Simulation summary

orthorhombic LiBi3O4At2 (Amm2, no. 38); r2SCAN; V/N 21.8 Å3/atom
orthorhombic BaCuGe3 (Fmm2, no. 42); PBEsol; V/N 20.5 Å3/atom
YTaN2 (P63/mmc); PET-MAD-S 1.6 (machine-learned potential); V/N 12.2 Å3/atom
KLaSn2O6 (I-42m); r2SCAN; V/N 13.3 Å3/atom
orthorhombic Ti3NbMo5 (Imm2, no. 44); r2SCAN; V/N 16.1 Å3/atom
monoclinic ordered Mg0.5Zn0.125Cd0.375Te (C2, no. 5); PET-OMat-S+D3(BJ) (machine-learned potential); V/N 33.0 Å3/atom
tetragonal lanthanum orthoantimonate (I4_1/a, no. 88); HSE06; V/N 14.3 Å3/atom
monoclinic SrPb2C3O9 (C2, no. 5); MACE-MPA-0 (machine-learned potential); V/N 15.1 Å3/atom